Calculated properties

Crystal & Symmetry & Functional & Enthalpy of mixing ΔH_mix from the P-62m end members Y3MnAl3Si2 and Y3MnAl3Ge2 [meV atom⁻¹] & Isotropic shear modulus μ (Hill approximation) [GPa] & Young's modulus (Voigt–Reuss–Hill average) [GPa] & Maximum phonon frequency at Γ (simulation cell) [cm^-1] & Poisson's ratio from the Hill-averaged bulk and shear moduli & Speed of sound (longitudinal, polycrystalline) [km s⁻¹] \\
\hline
Al3MnY3SiGe & P-6, #174 & PBEsol & 0.181 & 72.12 & 172.9 & 310.4 & 0.199 & 6.245 \\